DFT results

Kr (Fm-3m), at 6 GPa by rVV10 (remark: doubtful) → hole conductivity effective mass (directional harmonic mean) 0.966 m_0
Zn3Cd3S5Se (P1, triclinic), on the lattice of Mg3Zn3S5Se by r²SCAN → hole conductivity effective mass (directional harmonic mean) 0.427 m_0
InGaNAs (Cm) by r²SCAN → mean distance d_avg of the 4 nearest atoms from the N site 2.139 angstrom
CoAu5 intermetallic (Cmmm, orthorhombic) by PBEsol (remark: not the ground state) → spin polarization ratio near the Fermi energy -67.17 %, maximum site-projected spin moment 1.743 μ_B, magnetocrystalline anisotropy energy (positive for an easy axis) -0.057 meV per atom, MAE per unit volume (positive for easy-axis anisotropy) -0.571 MJ/m³, orbital moment m_orb of the most strongly magnetic element 0.085 μ_B
BaMg2P2O8 (P-3), -2% biaxial strain in the (0001) plane by r²SCAN → electron band mass 0.52 m_0
lead tin sulfide (Pb3SnS4) (C2/c, monoclinic) by HSE06 → heat of formation -0.49 eV atom⁻¹
Hf3Zr3VBi2 (P-62m) by AM05 → computed band gap E_g 0.00 eV
Mg6Co2Ag intermetallic (P-3m1, trigonal) by MACE-MPA-0 (machine-learned potential) → bulk modulus B 59 GPa
ZnGeSi2N4 (I-4, tetragonal) by PET-OMat-S (machine-learned potential) (remark: without LO-TO splitting) → top zone-centre optical mode 861 cm-1
MgHfF6 (P-31c) by SevenNet-0 (machine-learned potential) → bulk modulus B 32 GPa
Nb4ZnC2As (P-6m2), +0.75% biaxial strain in the (0001) plane by r²SCAN → strain along the (0001) plane normal -0.628 %
BaCd4GeSi2 (P4/mmm, tetragonal) by PBEsol → average volume per atom 22.9 Å³/atom
Ni3CuAl2 intermetallic (P3m1, trigonal) by PBEsol → C33 335.4 GPa, C44 63.66 GPa, Hill-averaged Poisson ratio 0.333, isotropic aggregate V_P 5.961 km/s, S-wave velocity of the polycrystalline material 2.980 km/s, θ_D from the mean sound velocity 437.7 K
Cd4Bi3SbO14 (C2/m, monoclinic) by SevenNet-l3i5 (machine-learned potential) → lowest optical phonon frequency at Γ (imaginary shown as negative) -28.71 cm-1
cesium palladium hydride (Cs2PdH6) (Fm-3m, cubic) by HSE06 → crystal density 3.399 g cm⁻³, mean nearest-neighbor separation 1.988 angstrom, unit-cell edge length a 9.042 angstrom, mean distance d_avg of the 12 nearest atoms from the Cs site 3.259 angstrom
Cs2Hg2Br2I3Cl (Pm, monoclinic), +1.6% uniaxial strain along [001], other dimensions held by GW (G₀W₀@HSE06) (remark: doubtful: the cell may not be fully relaxed) → computed band gap E_g 4.29 eV
BiSb6As (R3m) by PET-OMat-S (machine-learned potential) → heat of formation 0.03 eV atom⁻¹
GeAsSe (Pnna, orthorhombic), +4.5% uniaxial strain along [100], other dimensions held by r2SCAN+D3(BJ) → E_strained − E_unstrained 10.82 meV per atom, tension-positive uniaxial stress 3.052 GPa
FeCo7 (Cmmm) by MEAM (force field) (remark: without LO-TO splitting) → top zone-centre optical mode 302 cm-1
bixbyite-type ferric oxide by LDA → heat of formation -1.47 eV atom⁻¹ [expt.: Fe2O3 (hematite, R-3c): formation enthalpy = -824.4 kJ/mol (298 K)]
Al3B5N8 (P-6m2, hexagonal), at 4 GPa by r2SCAN+D3(BJ) (remark: doubtful: the cells may differ in a second way, such as a distortion that only some of them made, so their differences needn't come from the stated change) → computed band gap E_g 0.00 eV
aluminum titanate (Al2TiO5) (Pnnm, orthorhombic) by PET-MAD-S 1.6 (machine-learned potential) → average volume per atom 11.7 Å³/atom
strontium manganese rhenium oxide (Sr2MnReO6) (Fm-3m, cubic) by r²SCAN (remark: doubtful) → magnetic moment per atom 0.28 Bohr magnetons per atom [expt.: Sr2MnReO6 (double perovskite, P21/c): saturation moment per atom = 0.28 μB (4.2 K, at 5 T)]
cesium aluminum selenide (CsAlSe2) (Immm, orthorhombic), at 8 GPa by PBEsol → average volume per atom 25.2 Å³/atom